ordered W0.5Mo0.5Te2 [P-6m2], carriers: holes by full matrix elements in PBEsol, on HSE06's bands -> hole mobility calculated with full matrix elements 780 cm² V⁻¹ s⁻¹
BaSrAuSb [P4/nmm], carriers: holes by full matrix elements in PBEsol, on HSE06's bands -> hole mobility calculated with full matrix elements 93 cm² V⁻¹ s⁻¹
Li4In3AlSi4 [P-43m], carriers: holes by full matrix elements in PBEsol, on HSE06's bands -> hole mobility calculated with full matrix elements 430 cm² V⁻¹ s⁻¹
Tm3Ag3Sb4 [I-43d], carriers: holes by full matrix elements in PBEsol, on HSE06's bands -> hole mobility calculated with full matrix elements 24 cm² V⁻¹ s⁻¹
WTeSe [P63mc], carriers: holes by full matrix elements in PBEsol, on HSE06's bands -> hole mobility calculated with full matrix elements 330 cm² V⁻¹ s⁻¹
Cs2NaPt3RhTe6 [R-3m], carriers: holes by full matrix elements in PBEsol, on HSE06's bands (remark: not converged) -> hole mobility calculated with full matrix elements 86 cm² V⁻¹ s⁻¹
wurtzite BeTe, carriers: holes by full matrix elements in PBEsol, on HSE06's bands -> hole mobility calculated with full matrix elements 800 cm² V⁻¹ s⁻¹
VBO4 [I41/amd], carriers: holes by full matrix elements in PBEsol, on HSE06's bands -> hole mobility calculated with full matrix elements 50 cm² V⁻¹ s⁻¹